Simulation summary

monoclinic In₄PAs₃ (#6) / RPBE / volume 29.8 Å³/atom
trigonal WSeS (#164) / PET-OMat-S+D3(BJ) (machine-learned potential) / volume 18.8 Å³/atom
trigonal B₆AsP₂Sb₃ (#157) / rSCAN / volume 15.1 Å³/atom
orthorhombic ZrGe₂SiO₈ (#47) / r2SCAN / volume 9.9 Å³/atom